Simulation summary

B on Ga's site next to a vacancy of Ga in zinc-blende GaAs (F-43m) (charge -3) was studied in r²SCAN, where its Bader atomic charge at a single As site (distance to defect centre: 1.0 Å) equals -0.39 e, its mean Bader charge on 3 As atoms at 2.9 Å from the defect centre equals -0.53 e, its Bader atomic charge at a single As site (distance to defect centre: 3.0 Å) equals -0.51 e, its mean Bader charge on 2 Ga atoms at 3.2 Å from the defect centre equals 0.63 e, its mean Bader charge on 2 Ga atoms at 3.3 Å from the defect centre equals 0.62 e and its mean Bader charge on 2 As atoms at 4.0 Å from the defect centre equals -0.53 e.
Within r²SCAN, As on N's site next to a vacancy of N in wurtzite GaN (P63mc) (charge -1, atom: As with 4 Ga at 2.27 to 2.33 Å, part of the defect) is found to have a ground-state Bader charge of As of -0.94 e.
Si<sub>In</sub> in CuAu-I ordered InGaAs<sub>2</sub> (#115) (In and Ga in alternate (001) planes (the real alloy is mostly random), charge +1, atom: As with 1 Si at 2.41 Å, 2 Ga at 2.55 Å and 1 In at 2.67 Å, 2.4 Å from the defect) was studied in r²SCAN, where its ground-state Bader charge of As equals -0.74 e and its Δq<sub>Bader</sub>(As) relative to the pristine bulk equals -0.05 e.
Within r²SCAN, O on As's site in zinc-blende AlAs (F-43m) (charge +1, atom: As with 4 Al at 2.39 to 2.49 Å, 4.6 Å from the defect) is found to have a ground-state Bader charge of As of -1.99 e and a Δq<sub>Bader</sub>(As) relative to the pristine bulk of 0.00 e.
Within r²SCAN, As on Ge's site next to B on Ge's site in diamond-cubic Ge (Fd-3m) (at the measured lattice, charge 0, atom: As with 1 B at 2.18 Å and 3 Ge at 2.52 Å, part of the defect) is found to have a ground-state Bader charge of As of -0.35 e.